1. ordered AgBr0.2I0.8 in I4/mmm: rSCAN computed band gap 1.16 eV
2. Co2AlGe2 in P-3m1: DFT-r2SCAN E_form -0.19 eV per atom
3. AgBiBr6Li2 in R3, at the lattice parameters of Li2AgBiCl6: DD-RSH-CAM+SOC computed direct gap Eg,dir 3.667 eV
4. AlCu2Ti in P63/mmc: r2SCAN-L (remark: doubtful: it includes the strain energy of another functional's geometry) E_form -0.25 eV per atom
5. Cu2HgPbS4 in I-42m, at 4 GPa: DFT (LDA) N(E) within ~0.2 eV of EF 0.226 states/eV per atom
6. AlB2InSb4 in Pmm2: r2SCAN+SOC N(E) within ~0.2 eV of EF 0.038 states/eV per atom
7. AlAs7Ga5In in R3m: DFT-r2SCAN conduction-band effective mass 0.05 mₑ
8. C3Mg2N6Zn in C2/m: PET-MAD-S 1.6 (machine-learned potential) E_form -0.60 eV per atom
9. KLa2NbO6 in C2/m, -1% biaxial strain in the (001) plane: DFT-HSE06 largest K–ligand distance in the first coordination shell 3.007 Å, strain component in the direction normal to (001) 0.856 %
10. Cs3NaO8W2 in P-3m1: DFT-HSE06 density ρ 5.111 g/cm3, ⟨dNN⟩ 2.101 Å, lattice parameter a 6.437 Å, c lattice constant 8.306 Å, mean bond length at the W site for 4-fold coordination 1.776 Å
11. TiAl3-type Pd3V, +1% equibiaxial strain in (001): MEAM (force field) lowest zone-center optical phonon frequency (negative if imaginary) 162.4 cm^-1
12. O3PtSr in P63mc: TPSS V/N 14.8 Å^3/atom